formula & space group & system & theory & remark & energy of substitution [eV] \\
\hline
Nb4O5 & P42/nmc & lanthanum-on-niobium substitution (LaNb), 1 in 16 & rev-vdW-DF2 & doubtful: it includes the strain energy of another functional's geometry & 0.52 \\
ordered InSe0.5S0.5 & P3m1 & bromine-on-selenium substitution (BrSe) (site 2 of 3), 1 in 9 & r2SCAN+D3(BJ) & - & 0.96 \\
PdGa & P213 & Sn substituting for Ga, 1 in 16 & GGA-PBEsol & - & 0.36 \\
C15 NbCo2 & Fd-3m & lead-on-cobalt substitution (PbCo), 1 in 16 & GGA-PBEsol & - & 2.22 \\
Ta2O5 & Cmmm & Ag substituting for Ta, 1 in 8 & MACE-MPA-0 (machine-learned potential) & - & 12.92 \\
Nb5WC3 & P3m1 & Zr substituting for W, 1 in 4 & HSE06 hybrid DFT & - & -0.89 \\
Hf3Zr3AuSb2 & P31m & bismuth-on-antimony substitution (BiSb), 1 in 6 & DFT-LDA & doubtful: it includes the strain energy of another functional's geometry & 0.99 \\
ZrTi5C6 & P-3m1 & nitrogen-on-carbon substitution (NC) (site 1 of 3), 1 in 24 & mBEEF & doubtful: it includes the strain energy of another functional's geometry & -2.30 \\
MgPt2In & P4/mmm & lead-on-indium substitution (PbIn), 1 in 8 & GGA-PBEsol & - & 1.35 \\
PtAgO2 & P2/m & palladium-on-silver substitution (PdAg) (site 2 of 2), 1 in 6 & AM05 & doubtful: it includes the strain energy of another functional's geometry & 0.73 \\
ordered In0.5Ga0.125Al0.375N & P3m1 & tin-on-aluminum substitution (SnAl) (site 3 of 3), 1 in 9 & GGA-PBEsol & - & 3.24 \\
LaPtAs & P63/mmc & aluminum-on-platinum substitution (AlPt), 1 in 8 & GGA-PBEsol & - & 1.82 \\
Ti2Mo2Rh & I4/mmm & Hf substituting for Mo, 1 in 10 & HSE06 hybrid DFT & - & 1.07 \\
Cs4Cl3Br & Pm-3m & Se substituting for Br, 1 in 4 & GGA-PBEsol & - & 3.16 \\
Hg3Se2Te & Pmm2 & arsenic-on-tellurium substitution (AsTe), 1 in 4 & r2SCAN meta-GGA & - & 1.00 \\
MgPd7As2Te2 & I4/mmm & germanium-on-arsenic substitution (GeAs), 1 in 4 & MACE-MPA-0 (machine-learned potential) & - & 0.17 \\